Computed values

We ran LAK on RbCdInI<sub>5</sub>Br [P1, No. 1] (remark: doubtful: it includes the strain energy of another functional's geometry) and found that its RbCdInBr<sub>6</sub>–RbCdInI<sub>6</sub> mixing energy (P312 endmembers as reference) is -2.397 meV atom⁻¹.
When Ag<sub>5</sub>Se<sub>2</sub>S [Imm2, No. 44] is calculated with DFT-PBEsol, the compression modulus is 48 GPa.
When the (1 1 0) PtPd<sub>4</sub> surface [I4/m, No. 87] (8.7 Å film) is calculated with HSE12s, the calculated energy band gap is 0.00 eV.
When a neutral Cr-on-Pt antisite defect (site 1 of 5) in MoCrPt<sub>14</sub> [P4/mmm, No. 123] (32-atom cell) is calculated with DFT (r2SCAN), the average outward displacement of the defect's nearest neighbors is -0.029 Å and the displacement d<sub>max</sub> of the most displaced host atom is 0.034 Å.
We ran hybrid DFT (HSE06) on the (1 0 0) CaZn<sub>3</sub>Ge<sub>2</sub> surface [C2/m, No. 12] (14.4 Å film) and found that its WF is 4.23 eV.
When Ni<sub>2</sub>AgIn<sub>2</sub> [P-3m1, No. 164] is calculated with DFT (r2SCAN), the ΔE<sub>f</sub> is -0.03 eV per atom.
When the (1 1 0) TaWSi<sub>4</sub> surface [P4/mmm, No. 123] (9.1 Å film) is calculated with MS0, the N(E) within ~0.2 eV of E<sub>F</sub> is 0.589 states/eV per atom.
We ran DFT (r2SCAN) on a neutral missing Al atom in GaAlN<sub>2</sub> [P4/nmm, No. 129] (32-atom cell, from the pure elements) and found that its defect formation energy is 7.70 eV.
We ran DFT (r2SCAN) on Pd<sub>2</sub>Te<sub>3</sub> [C2/m, No. 12] and found that its calculated energy band gap is 0.00 eV.
We ran hybrid DFT (HSE06) on a film, in (100) orientation, of RhPd<sub>4</sub>Ni<sub>4</sub> (about 8 Å thick (on the ordered crystal's own axes), with Pt for the outermost Ni) (remark: doubtful) and found that its WF is 5.00 eV.
When the (0 1 0) Lu<sub>2</sub>S<sub>2</sub>Te surface [Immm, No. 71] (5.2 Å film) is calculated with PET-OMat-S (machine-learned potential), the γ<sub>surf</sub> is 0.32 J/m^2.
We ran HSE06+D3(BJ) on HfTaTi<sub>2</sub>Se<sub>8</sub> [C2/m, No. 12] (remark: doubtful: it includes the strain energy of another functional's geometry) and found that its ΔE<sub>f</sub> is -1.22 eV per atom.
As measured, undoped YCuO2 (phase not stated) has an optical gap of 3.5 eV. When a La-on-Y substitution in delafossite YCuO<sub>2</sub> [R-3m, No. 166] (1 in 7) is calculated with hybrid DFT (HSE06), the calculated maximum bandgap in the neighbourhood of the Fermi energy is 3.910 eV and the calculated gap between the highest occupied and lowest unoccupied levels is 3.910 eV.
When substitutional Ge in rhombohedral graphite (carbon) (1 in 64) is calculated with rVV10, the substitution energy E<sub>sub</sub> is 5.88 eV.
We ran hybrid DFT (HSE06) on a neutral missing Au atom (8-fold site) in Sr<sub>4</sub>Au<sub>3</sub>Bi [I4/mmm, No. 139] (32-atom cell) and found that its N(E) within ~0.4 eV of E<sub>F</sub> is 0.454 states/eV per atom.
When YZr<sub>2</sub>Cu<sub>9</sub> [R-3m, No. 166] is calculated with DFT (r2SCAN) (remark: doubtful: the average over energy may be far from the value at the Fermi level itself, and can even change the other way), the N(E) within ~0.4 eV of E<sub>F</sub> is 0.653 states/eV per atom.
When the (0 0 1) Ta<sub>2</sub>Pd surface [P4/nmm, No. 129] (9.3 Å film) is calculated with DFT-PBEsol, the γ<sub>surf</sub> is 3.51 J/m^2.
We ran LAK on Sc<sub>3</sub>RhNi<sub>2</sub>Si<sub>3</sub> [Amm2, No. 38] and found that its N(E) within ~0.4 eV of E<sub>F</sub> is 0.460 states/eV per atom.
We ran DFT (r2SCAN) on CaAuAl [P4/nmm, No. 129] and found that its lattice parameter a is 4.309 Å, its lattice parameter c is 7.134 Å, its calculated density is 6.618 g cm⁻³, its ⟨d<sub>NN</sub>⟩ is 2.802 Å and its minimum nearest-neighbour distance is 2.615 Å.
We ran DFT (r2SCAN) on V<sub>18</sub>Cu<sub>2</sub>NiP<sub>3</sub> [P3, No. 143] and found that its mean atomic volume is 12.5 Å^3/atom.
We ran HSE03 on the (1 0 0) ZrNi<sub>5</sub>B<sub>2</sub> surface [Immm, No. 71] (6.7 Å film) and found that its N(E) within ~0.2 eV of E<sub>F</sub> is 0.406 states/eV per atom.
When the (1 0 0) Co<sub>3</sub>NiSiGe surface [Pmn2<sub>1</sub>, No. 31] (7.4 Å film) is calculated with hybrid DFT (HSE06), the N(E) within ~0.2 eV of E<sub>F</sub> is 0.216 states/eV per atom, the electron spin polarization in an energy window around E<sub>F</sub> is 8.17 % and the max. atomic spin moment m<sub>s</sub> is 1.878 μB.
We ran r2SCAN+rVV10+SOC on the (0 0 1) thallium astatide surface [Fm-3m, No. 225] (14.0 Å film) and found that its calculated lowest direct bandgap is 1.443 eV.
We ran PET-OMat-S (machine-learned potential) on the (1 1 0) L10 PdCd surface (6.4 Å film) and found that its γ<sub>surf</sub> is 0.93 J/m^2.
We ran DFT-PBEsol on La<sub>3</sub>RhNi<sub>2</sub>Sn<sub>3</sub> [P-62m, No. 189] and found that its C<sub>33</sub> is 157.6 GPa, its C<sub>44</sub> is 57.66 GPa, its Poisson's ratio (Voigt–Reuss–Hill average) is 0.292, its isotropic aggregate V<sub>P</sub> is 4.327 km/s, its aggregate shear-wave velocity V<sub>S</sub> is 2.346 km/s and its elastic Debye temperature θ<sub>D</sub> is 279.3 K.
We ran SCAN+rVV10 on a neutral missing Se atom (site 4 of 4) in Sn<sub>2</sub>PtS<sub>2</sub>Se<sub>4</sub> [P3m1, No. 156] (36-atom cell, from the pure elements) (remark: doubtful: it includes the strain energy of another functional's geometry) and found that its defect formation energy is 1.38 eV.
When a Ga-on-Sn substitution in chalcopyrite cadmium tin phosphide (1 in 10) is calculated with DFT (r2SCAN), the lattice parameter a is 5.907 Å, the lattice parameter c is 11.54 Å, the mean dopant–neighbour distance over the 4 closest atoms is 2.378 Å and the change in average atomic volume is -1.314 %.
We ran PET-OMat-S (machine-learned potential) on Zn substituting for Al in BaSrPdAl [R3m] (1 in 7) and found that its substitution energy E<sub>sub</sub> is -0.08 eV.
When the (11-20) surface of GdZnPO [R-3m] (9.7 Å film) is calculated with DFT (r2SCAN), the max. atomic spin moment m<sub>s</sub> is 6.916 μB.
We ran AM05 on the (1 1 0) Ba<sub>4</sub>CaZn surface [P4/mmm, No. 123] (8.7 Å film) and found that its calculated energy band gap is 0.00 eV.
We ran TASK on the (0 1 0) SnGe<sub>3</sub>Se<sub>3</sub>Te surface [Cm, No. 8] (10.1 Å film) and found that its E<sub>vac</sub> − E<sub>VBM</sub> is 4.86 eV.
When a Mg-on-Sc substitution (next to 6 Ga, 2 Mn and 6 Sc) in Sc<sub>6</sub>MnGa<sub>5</sub> [Immm, No. 71] (1 in 12) is calculated with DFT (r2SCAN), the N(E) within ~0.4 eV of E<sub>F</sub> is 0.383 states/eV per atom.